Computed values

Formula, Symmetry, Method, Result
NaCeVO5, C2/c, HSE06 hybrid DFT, theoretical band gap 3.95 eV
CuTl2I2F2, P-1, r²SCAN+rVV10, in-plane electron mass 2.2 m_e; conduction-band density-of-states effective mass 3.9 m_e; 300 K effective density of conduction-band states NC 1.9e+20 cm⁻³; energy separation to the next conduction band of the same spin 2.33 eV; mh 0.93 m_e; intralayer hole effective mass 0.65 m_e
C28H20Cl6N4, P-1, HSE06 hybrid DFT, theoretical minimum vertical gap between the valence and conduction bands 2.30 eV; theoretical band gap including spin-orbit coupling 2.30 eV
EuBaI4, C2/c, r²SCAN+rVV10, atomic volume 45.1 Å3/atom